Computed values

| Compound | Symmetry | System | Functional | Remark | Result |
|---|---|---|---|---|---|
| BaSe2Te | Cc | - | DFT-HSE06 | doubtful: it relaxed to a cell whose proportions differ from the given one's by over 8% | formation enthalpy -1.09 eV atom⁻¹ |
| Sc3Y2Al2N7 | R-3m | - | LAK | - | calculated direct gap E_g,dir 1.716 eV |
| SrCa2PbTeSe3 | #6 | - | DFT-PBEsol | - | volume per atom 28.7 Å3/atom |
| RbNaZnS2 | #15 | +1.8% shear strain between [010] and [100] | DFT (LDA) | - | ΔE vs. the undeformed cell 0.372 meV atom⁻¹; shear component of the stress tensor 0.285 GPa |
| Al4AuCu | #97 | on the lattice of Mg4AuCu | DFT-r2SCAN | doubtful | density of electronic states g(E) within roughly 0.2 eV on either side of the Fermi level 0.391 states/eV per atom |
| W3MoS3Se5 | #156 | at 3 GPa | GFN1-xTB (tight binding) | - | volume per atom 17.4 Å3/atom |
| HfTi2C3 | #164 | - | PET-MAD-S 1.6 (machine-learned potential) | - | G_H 98.38 GPa; Hill Young's modulus E_H 248.0 GPa; C11 248.7 GPa; C12 153.5 GPa; C13 77.65 GPa; C33 452.9 GPa |
| TiW2Sn | Ama2 | - | DFT-r2SCAN | - | density of electronic states g(E) within roughly 0.2 eV on either side of the Fermi level 0.368 states/eV per atom |